Simulation summary

[rev-vdW-DF2] WF₆ precursor or reactant on an unpassivated cubic TaN (100) surface, distorted, undissociated, 0.65 molecules/nm² (remark: the thin slab distorts; the surface is metastable, as it has a lower form; a bond of the surface opens): shortest bond from adsorbate W to surface Ta = 2.58 Å